Simulation summary

1. tetragonal TiRuIr6 (P4/mmm, tetragonal): vdW-DF electronic density of states near the Fermi level (within about 0.2 eV) 0.939 states/eV per atom
2. In2Ni2Te (P-6m2): HSE12s magnetic moment 0.2 μB per atom